Ti segregated at the Σ9 (114)[1-10] symmetric tilt grain boundary in fcc Rh (most compressed Rh substitutional site, solute coverage 1/1.23 nm⁻²) was studied in r2SCAN (remark: this method missed its lab check), where its segregation energy from substitutional solution in bulk rhodium (negative when the solute is bound) equals 0.18 eV.
Within r2SCAN, interfacial Ag in the Rh(111)/Ta-TaN(0001) coincidence interface (Ta-terminated TaN, WC structure type) (A = 1.00 nm² per solute, coincidence lattice of 16:13 surface meshes, azimuthal rotation 13.9°, TaN strained by 1.5% and 1.5%) (remark: not checked against measurements; an idealized interface, with no sites tried inside the TaN) is found to have a solute binding energy at the most stable site relative to a substitutional site in bulk Rh, negative if bound of -0.38 eV.
Within r2SCAN, Nb at the Rh(111)/β-Si$_3$N$_4$(0001) coincidence interface (substitutional at the most loosely packed Rh site, 1.56 nm² per solute, 25:3 supercell matching, rotation 30°, in-plane strain in Si$_3$N$_4$ of 2% and 2%) (remark: not checked against measurements; an idealized interface, with no sites tried inside the Si3N4; the solute relaxes over 1 Å off that site) is found to have a segregation energy from substitutional solution in bulk rhodium (negative when the solute is bound) of 0.09 eV.
Mg at the coincidence interface of Rh(111) with Si-terminated 3C-SiC(111) (substituting on the most open Rh site, one solute atom per 0.75 nm², matched at 4:3 surface cells, rotated by 30°, SiC strained by 0.7% and 0.7%) was studied in r2SCAN (remark: not checked against measurements; an idealized interface, with no sites tried inside the SiC), where its segregation energy from substitutional solution in bulk rhodium (negative when the solute is bound) equals 0.42 eV.